We ran r2SCAN on HSE06 geometries on a B-for-Ga substitution neighboring a Mn-for-Ga substitution in α-gallium mononitride (charge +2, spin 1, about Cs symmetry, nucleus: Ga with 4 N at 1.94 to 2.02 Å, 3.18 Å from the atom with the most spin, mean of 2 alike) (remark: the isotropic part lacks core polarization; in a test radical the isotropic part was over 25% off the all-electron value) and found that its Fermi contact term for ⁶⁹Ga is 26.3 MHz and its Ga-69 dipolar hyperfine constant A_dip (A∥ = A_iso + 2A_dip) is 1.80 MHz.